[r2SCAN] amorphous InZnO_x (In/Zn = 2/1), O atom (bonded to 4 In; 2.37 Å from the defect) at an O vacancy holding one H (charge +1; as H on metal; the missing O was bonded to 4 In and 1 Zn; nearest metals Zn at 2.1 Å, In at 2.3 Å, In at 2.3 Å, In at 2.5 Å and In at 2.7 Å) (remark: not checked against measurements; a learned potential made the glass; without the cell's charged background, about 0.2 eV higher per unit of positive charge; with the core hole its sign may differ): O 1s XPS binding energy shift (initial-state approximation) referenced to the mean of all O sites in the defect-free film = 0.11 eV, initial-state contribution to the O 1s binding energy shift, referenced to the same atom with no defect present = -0.03 eV